Computed values

Crystal; Space group; Case; Theory; Remark; Result
La8Ga6AlTl; Fmm2; -; r2SCAN; -; cell volume per atom 29.0 Å³ per atom
PbCd3Se2Te2; Amm2; (010) surface, 15.1 Å film; SCAN; doubtful: it includes the strain energy of another functional's geometry; E_surf 0.17 J/m²